Calculated properties

Cu3Au-type CdPt3 was studied in r²SCAN, where its enthalpy of formation equals -0.2 eV atom⁻¹.